Nb6Mo2WPt3 (Immm) by rev-vdW-DF2 (remark: doubtful: it includes the strain energy of another functional's geometry) => energy of formation -0.2 eV/atom
Y2VAu3 (R-3m) by rVV10 (remark: doubtful: it includes the strain energy of another functional's geometry) => energy of formation -0.4 eV/atom
LaB2C2 (I4/mcm) by LAK => energy of formation -0.5 eV/atom
In5N4 (R-3m) by SevenNet-l3i5 (machine-learned potential) (remark: doubtful: it includes the strain energy of another functional's geometry) => energy of formation 0.3 eV/atom